crystal  symmetry  system  theory  remark  elastic Debye temperature θ$_{D}$ [K]
SrAl$_{2}$S$_{4}$  I422  -  LDA  -  372.6
Co3PtGe4  C2/m  on the lattice of Co3NiGe4  PBEsol  -  416.6
Cu$_{3}$TaS$_{3}$Te  R3m  -  PBEsol  -  260.7
Li$_{3}$TaSe$_{4}$  I$\bar{4}$2m  -  PBEsol  -  152.4
K$_{2}$Al$_{2}$S$_{3}$Te  C2  -  PBEsol  -  225.4
Y$_{4}$AsP$_{2}$Se  P2/m  -  HSE06  -  399.6
CaP4  P21/c  -  PBEsol  -  357.3
CrPdNi$_{2}$  F222  -  MACE-MPA-0 (machine-learned potential)  -  441.8
Pb5S3Se2  Immm  -  PBEsol  -  220.3
Nb$_{2}$Pd$_{2}$GeSi  Pmc2$_{1}$  -  PBEsol  -  401.1
ordered NiSn$_{0.25}$Si$_{0.75}$  Cmm2  -  r²SCAN  -  419.6
VMnCoCu  Pmmm  -  LDA  doubtful  539.5